Computed values

| crystal | space group | system | functional | remark | result | measured |
|---|---|---|---|---|---|---|
| Sc₃Ni₂ | P1̄ | elements: metals | r²SCAN | - | energy of the cheapest swap of two unlike atoms 1.08 eV | - |
| Cu₁₆Hg₇IrSi₈Te₂₄S₈ | Cm | - | r2SCAN+rVV10 | - | bulk modulus 62 GPa | - |
| beta-gallium sesquiselenide | Cc | Be at the Ga position (BeGa) | the study of a defect (r2SCAN, along one configuration coordinate) | - | width of the defect's emission band at half its height, at 300 K 0.30 eV; defect's Huang-Rhys factor 6.4 | - |
| Ti7O13 | P-1 | - | r2SCAN+U | - | bulk modulus 196 GPa | - |
| BiZn₂FeTi₂(PO₄)₆ | R3 | - | r2SCAN+U | - | volume 12 Å³/atom | - |
| Zr2PSe2 | R-3m | - | r²SCAN | - | shear modulus 25 GPa; Young's modulus 61 GPa | - |
| α-As2Te3 | C2/m | - | r2SCAN+rVV10 | - | density 6.04 g/cm³; energy above competing phases -7 meV/atom; cohesive energy 2.73 eV/atom | density 6.25 g/cm³ (monoclinic), cohesive energy 2.64 eV per atom (heats of formation) |
| WSi | P4/nmm | (001) surface | RPBE | - | adsorption energy of CO by RPBE -0.461 eV | - |
| Hg₁₂Cd₁₁BO₂₄ | C2/m | - | r²SCAN | - | net moment 0.0 μB/atom | - |
| Sr8Hg8SeS15 | P1 | - | r²SCAN | - | volume 31 Å³/atom | - |
| Mg₄Sb₂O₉ | P3̄c1 | - | HSE06 | - | calculated band gap 4.8 eV | - |
| Sr₃Ga₂O₆ | I4/mmm | - | PBE0 | - | calculated band gap 3.6 eV | - |
| Rh₂HfIn | I4/mmm | (213) surface | r²SCAN | - | surface energy 1.9 J/m2 | - |
| ZrTa₂N | P4/nmm | - | r²SCAN | - | elongation of the equilibrium shape 1; flatness of the equilibrium shape 1.13; share of the equilibrium shape on its main form of face 31 %; mean surface energy of the equilibrium shape 2.276 J/m²; formation energy of a 5 nm particle -0.656 eV per atom; sphericity of the equilibrium shape 0.91 | - |
| YGe₂ | Cmmm | (131) surface | PBEsol | - | surface energy 0.9 J/m2 | - |
| TmZn2 | Imma | - | r²SCAN | another defect is cheaper | energy of the cheapest swap of two unlike atoms 3.00 eV | - |
| RuBe8Sn3Si4P16 | I-4 | - | r²SCAN | - | net moment 0.0 μB/atom | - |
| BePt₇(SO₄)₈ | P1̄ | - | HSE06 | - | energy of formation -1.0 eV/atom | - |
| Rb₂Ba₃I₈ | C2/m | - | HSE06 | - | calculated least direct gap 5.00 eV | - |
| BaZnOTe | P6₃mc | - | r2SCAN+rVV10 | - | density 5.65 g/cm³; energy above competing phases 34 meV/atom; cohesive energy 4.17 eV/atom | - |
| MnAuO₂ | C2/m | - | r2SCANh | - | energy of formation -1.3 eV/atom | - |
| spinel copper cobalt sulfide | - | - | r²SCAN | - | energy of formation -0.5 eV/atom | - |
| Li₂Cd₃Cl₈ | C2/m | - | r2SCAN+rVV10 | - | energy of formation -1.6 eV/atom | - |
| Ba₅Au₂O₈ | I4/mmm | - | HSE06 | - | energy of formation -1.9 eV/atom | - |